| formula | case | method | remark | result |
|---|---|---|---|---|
| amorphous In-Ga-Zn oxide (In:Ga:Zn = 2:3:1) | Ga atom (with a share of the trapped electrons; neighbours O at 1.85, 1.87 and 2.06 Å; nearest metal Ga at 2.47 Å; 1.79 Å from the defect) at an O vacancy holding one H (charge -1; as H on metal; the missing O was bonded to 1 In, 2 Ga and 1 Zn; nearest metals Ga at 1.6 Å, Ga at 1.8 Å, Zn at 2.5 Å, In at 2.8 Å and Ga at 3.3 Å) | HSE06 on r2SCAN geometries | such values missed their lab check; a learned potential made the glass; metals trap two of the electrons, and in HSE06 such forms are almost never as stable as charge +1 | ⁷¹Ga NMR quadrupolar coupling parameter C_Q 36.3 MHz; electric field gradient asymmetry parameter 0.55 |
| amorphous In-Ga-Zn-O (In:Ga:Zn = 1:3:6) | Ga atom (bonded to 4 O; 3.87 Å from the defect) at an O vacancy (charge 0; the missing O was bonded to 1 Ga and 2 Zn; nearest metals Zn at 1.3 Å, Ga at 1.6 Å, Ga at 2.8 Å, Zn at 2.9 Å and Zn at 3.4 Å) | LAK on r2SCAN geometries | such values missed their lab check; a learned potential made the glass; the sign means little, as η is near 1 | ⁷¹Ga NMR quadrupolar coupling parameter C_Q 17.3 MHz |
| amorphous Ga-Zn oxide (Ga:Zn = 1:1) | Ga atom (bonded to 4 O; 3.35 Å from the defect) at an O vacancy holding two H (charge 0; as two H on metals; the missing O was bonded to 2 Ga and 1 Zn; nearest metals Ga at 1.8 Å, Zn at 2.0 Å, Zn at 3.0 Å, Zn at 3.1 Å and Ga at 3.2 Å) | HSE06 on r2SCAN geometries | such values missed their lab check; a learned potential made the glass; includes a lasting rearrangement of the glass | ⁷¹Ga NMR quadrupolar coupling parameter C_Q -19.0 MHz |
| indium gallium oxide (amorphous, 1 In per 5 Ga) | Ga atom (bonded to 5 O; 2.58 Å from the defect) at interstitial H (charge -1; as a hydroxyl; nearest metals Ga at 2.6 Å, Ga at 2.6 Å, Ga at 2.7 Å, Ga at 2.8 Å and Ga at 3.0 Å) | DFT (r2SCAN) | such values missed their lab check; a learned potential made the glass; metals trap two of the electrons, and in HSE06 such forms are almost never as stable as charge +1; includes a lasting rearrangement of the glass | ⁷¹Ga NMR quadrupolar coupling parameter C_Q 16.0 MHz; electric field gradient asymmetry parameter 0.28 |
| indium gallium oxide (amorphous, 2 In per 1 Ga) | Ga atom (bonded to 4 O; 3.59 Å from the defect) at interstitial H (charge -1; as a hydroxyl; nearest metals Ga at 2.5 Å, In at 2.5 Å, In at 2.9 Å, In at 2.9 Å and Ga at 2.9 Å) | HSE06 on r2SCAN geometries | such values missed their lab check; a learned potential made the glass; metals trap two of the electrons, and in HSE06 such forms are almost never as stable as charge +1; includes a lasting rearrangement of the glass; the sign means little, as η is near 1 | ⁷¹Ga NMR quadrupolar coupling parameter C_Q 18.0 MHz |
| amorphous Ga2O3 | Ga atom (bonded to 6 O; to 5 O without the defect; 3.90 Å from the defect) at interstitial H (charge -1; as H on metal; nearest metals Ga at 1.5 Å, Ga at 2.2 Å, Ga at 2.7 Å, Ga at 2.8 Å and Ga at 2.9 Å) | HSE06 on r2SCAN geometries | such values missed their lab check; a learned potential made the glass; usually not the lowest form at this charge | ⁷¹Ga NMR quadrupolar coupling parameter C_Q -10.9 MHz |
| amorphous Ga-Zn oxide (Ga:Zn = 5:1) | Ga atom (neighbours O at 1.86, 1.90 and 1.91 Å; H at 1.54 Å; nearest metal Zn at 3.09 Å; 1.54 Å from the defect) at interstitial H (charge -1; as H on metal; nearest metals Ga at 1.5 Å, Ga at 2.7 Å, Ga at 2.8 Å, Ga at 3.2 Å and Zn at 3.4 Å) | LAK on r2SCAN geometries | such values missed their lab check; a learned potential made the glass; usually not the lowest form at this charge | ⁷¹Ga NMR quadrupolar coupling parameter C_Q -27.7 MHz; electric field gradient asymmetry parameter 0.47 |
| amorphous Ga-Zn oxide (Ga:Zn = 2:1) | Ga atom (bonded to 4 O; 3.74 Å from the defect) at an O vacancy holding one H (charge +1; as H on metal; the missing O was bonded to 2 Ga and 1 Zn; nearest metals Ga at 2.1 Å, Zn at 2.4 Å, Ga at 2.5 Å, Ga at 2.6 Å and Zn at 3.2 Å) | LAK on r2SCAN geometries | such values missed their lab check; a learned potential made the glass; the sign means little, as η is near 1 | ⁷¹Ga NMR quadrupolar coupling parameter C_Q 19.2 MHz |
| indium gallium oxide (amorphous, 1 In per 2 Ga) | Ga atom (neighbours O at 1.85, 1.87, 1.93 and 2.02 Å; H at 1.72 Å; nearest metal Ga at 2.89 Å; 1.72 Å from the defect) at interstitial H (charge -1; as H on metal; nearest metals Ga at 1.7 Å, In at 1.9 Å, Ga at 3.0 Å, Ga at 3.3 Å and In at 3.3 Å) | HSE06 on r2SCAN geometries | such values missed their lab check; a learned potential made the glass; usually not the lowest form at this charge | ⁷¹Ga NMR quadrupolar coupling parameter C_Q -11.7 MHz; electric field gradient asymmetry parameter 0.09 |
| amorphous In-Ga-Zn-O (In:Ga:Zn = 1:2:1) | Ga atom (bonded to 4 O; 3.53 Å from the defect) at interstitial H (charge +1; as a hydroxyl; nearest metals Ga at 2.4 Å, Zn at 2.6 Å, Ga at 2.7 Å, Ga at 3.3 Å and In at 3.4 Å) | HSE06 on r2SCAN geometries | such values missed their lab check; a learned potential made the glass | ⁷¹Ga NMR quadrupolar coupling parameter C_Q 13.1 MHz |
| gallium zinc oxide (amorphous, 1 Ga per 2 Zn) | Ga atom (bonded to 4 O at 1.83 to 1.87 Å), defect-free, quenched sample 3 | HSE06 on r2SCAN geometries | such values missed their lab check; a learned potential made the glass; the sign means little, as η is near 1 | ⁷¹Ga NMR quadrupolar coupling parameter C_Q -10.0 MHz |
| amorphous In-Ga-Zn-O (In:Ga:Zn = 3:1:1) | Ga atom (bonded to 5 O; to 4 O without the defect; 3.36 Å from the defect) at interstitial H (charge +1; as a hydroxyl; nearest metals Zn at 2.3 Å, In at 2.6 Å, In at 2.6 Å, In at 2.6 Å and In at 3.0 Å) | LAK on r2SCAN geometries | such values missed their lab check; a learned potential made the glass; the structure isn't a minimum in HSE06; includes a lasting rearrangement of the glass | ⁷¹Ga NMR quadrupolar coupling parameter C_Q 19.9 MHz |
| amorphous In-Ga-Zn-O (In:Ga:Zn = 3:2:1) | Ga atom (bonded to 4 O; 3.66 Å from the defect) at interstitial H (charge +1; as a hydroxyl; nearest metals Zn at 2.4 Å, Ga at 2.5 Å, Zn at 2.5 Å, In at 2.9 Å and In at 3.1 Å) | DFT (r2SCAN) | such values missed their lab check; a learned potential made the glass; the sign means little, as η is near 1 | ⁷¹Ga NMR quadrupolar coupling parameter C_Q 10.5 MHz; electric field gradient asymmetry parameter 0.99 |
| amorphous In-Ga-Zn-O (In:Ga:Zn = 1:1:4) | Ga atom (bonded to 4 O; 3.86 Å from the defect) (the lower in coupling of 2 such) at an O vacancy with one H 3.0 Å away (charge -1; as H on metal; the missing O was bonded to 1 In and 2 Zn; the metals nearest to the vacant site are In at 1.5 Å, Zn at 1.7 Å, Zn at 2.6 Å, Ga at 3.1 Å and Zn at 3.1 Å) | DFT (r2SCAN) | such values missed their lab check; a learned potential made the glass; metals trap two of the electrons, and in HSE06 such forms are almost never as stable as charge +1 | ⁷¹Ga NMR quadrupolar coupling parameter C_Q -23.3 MHz; electric field gradient asymmetry parameter 0.47 |
| amorphous In-Ga-Zn-O (In:Ga:Zn = 1:4:1) | Ga atom (bonded to 4 O; 3.30 Å from the defect) at interstitial H (charge -1; as a hydroxyl; nearest metals Ga at 2.4 Å, In at 2.4 Å, Ga at 2.5 Å, Zn at 2.6 Å and Ga at 2.7 Å) | DFT (r2SCAN) | such values missed their lab check; a learned potential made the glass; metals trap two of the electrons, and in HSE06 such forms are almost never as stable as charge +1; the sign means little, as η is near 1 | ⁷¹Ga NMR quadrupolar coupling parameter C_Q 13.9 MHz; electric field gradient asymmetry parameter 0.99 |
| amorphous In-Ga-Zn-O (In:Ga:Zn = 4:1:1) | Ga atom (bonded to 4 O; 3.18 Å from the defect) at interstitial H (charge -1; as a hydroxyl; nearest metals Zn at 2.4 Å, In at 2.7 Å, In at 3.1 Å, Ga at 3.1 Å and Ga at 3.2 Å) | HSE06 on r2SCAN geometries | such values missed their lab check; a learned potential made the glass; it may ionize in a larger cell; metals trap two of the electrons, and in HSE06 such forms are almost never as stable as charge +1; includes a lasting rearrangement of the glass | ⁷¹Ga NMR quadrupolar coupling parameter C_Q 17.8 MHz |